Calculated properties

beta-SiC, substitutional Ga on the C site, defect charge of -1
functional: HSE06 (partly with r2SCAN force constants) + T-matrix
remark: not checked against measurements; the defect's scattering is probably a little low; a charged defect's resonance can depend on the cell's size
lowest frequency of resonant phonon scattering, identified from phase shifts, sharp or broad: 4.9 THz